Computed values

MgCd5HgTe7 (space group P1), neutral Hg-on-Cd antisite (site 2 of 5), 28-atom cell / evGW0@r2SCAN / calculated max. energy gap near E_F 1.300 eV / calculated occupied-unoccupied gap 1.300 eV
TiZr2NaF11 (space group C2/m) / DFT-HSE06 / calculated max. energy gap near E_F 6.701 eV / calculated occupied-unoccupied gap 1.433 eV / max. atomic spin moment m_s 1.476 μ_B